compound  symmetry  functional  result
Ca3Pt6Al2  Im-3m  r²SCAN  DOS at EF with SOC 0.38 per eV per atom; E_coh with spin-orbit coupling 5.05 eV per atom
Zn2CoTeO6  C2/c  r2SCAN+U  C46 4.2 GPa
SrBi2Mo4O16  C2/c  r²SCAN  effective electron mass in the a direction 1.2 m₀; effective electron mass in the b direction 6.6 m₀
Y2FeIr4Ge3  P-4m2  r²SCAN  shear modulus 54.7 GPa; Young's modulus E 149 GPa; Poisson's ratio σ 0.36; theoretical density 11.6 g/cm3; bulk modulus 175 GPa; universal anisotropic index 0.17
C21H12F3NO3  P-1  r2SCAN+rVV10  heat of formation -0.29 eV per atom
Y5Sn11  Immm  r²SCAN  atomic volume 26.1 Å³ per atom
CeGa2Al2  I4/mmm  r²SCAN  Ce 5d orbital occupancy per atom 2.2; centroid of the occupied Ce 5d PDOS (EF = 0) -2.50 eV; Ce 4f orbital occupancy per atom 1.2; centroid of the occupied Ce 4f PDOS (EF = 0) -0.31 eV; Ga 4s orbital occupancy per atom 1.0; centroid of the occupied Ga 4s PDOS (EF = 0) -7.09 eV
CaPd4Zn2  Fmmm  r²SCAN  atomic volume 16.6 Å³ per atom
LaAg7Al5  Imm2  r²SCAN  NN Ag–Al separation 2.67 Å; dNN(Al–Al) 2.67 Å; NN La–Ag separation 3.15 Å
LuMg2MnH8  P-3m1  r2SCAN shifted to the HSE06 gap  calculated onset energy in excess of the band gap Eg 0.61 eV; direct absorption onset at α = 10 μm⁻¹ 3.57 eV; absorption coefficient at 589 nm from direct transitions 0.00 per μm; ideal solar cell efficiency for a 0.5 μm thick absorber with direct absorption only 3.1 %
Ni5Ga2Si  I4/mmm  r²SCAN  shear modulus 73.3 GPa; Young's modulus E 196 GPa; Poisson's ratio σ 0.34; theoretical density 8.55 g/cm3; bulk modulus 201 GPa; universal anisotropic index 1.6
Cu10Zn4FeGe5S20  C2  r²SCAN  energy separation to the next valence band of the same spin 0.00 eV